Calculated properties

Calculations on the O_C–O_C center in C (space group Fd-3m, #227) (charge +1, spin 1/2, about Cs symmetry, nucleus: C with 4 C at 1.53 to 1.55 Å, 2.33 Å from the atom with the most spin, mean of 2 alike) with HSE yield a ¹³C Fermi contact term a of 43.6 MHz, an anisotropic ¹³C HFC A_aniso (A∥ = A_iso + 2A_aniso) of 4.35 MHz, a Voronoi spin population of the atom of 0.039 electrons, a site-projected net spin of s character (PAW sphere) of 0.006 electrons and an integrated p spin density inside the atomic PAW sphere of 0.020 electrons.
With PBEsol on HSE06 geometries, we obtain for the C_Si–F_C center in 4H-SiC (4H polytype, charge +2, spin 1/2, on the hexagonal site of Si and the quasi-cubic site of C, about Cs symmetry, nucleus: C with 1 C at 1.56 Å and 3 Si at 1.92 to 1.94 Å, 1.56 Å from the atom with the most spin, mean of 2 alike) a ¹³C Fermi contact term a of -13.1 MHz, an anisotropic ¹³C HFC A_aniso (A∥ = A_iso + 2A_aniso) of 2.21 MHz and a Voronoi spin population of the atom of 0.027 electrons.